First-principles data

r²SCAN ΔSCF predicts that an O atom (neighbours Ga at 1.85 Å (which has 4 O), Ga at 1.86 Å (4 O), In at 2.13 Å (4 O); 2.95 Å from the defect) at an O vacancy (charge 0; the missing O was bonded to 3 In and 1 Ga; nearest metals In at 1.5 Å, In at 2.1 Å, Ga at 2.5 Å, In at 2.8 Å and Ga at 3.5 Å) in amorphous InGaZnO4 (remark: not checked against measurements; a learned potential made the glass) has an O 1s core-level binding energy shift relative to the O average in the defect-free film of 0.36 eV.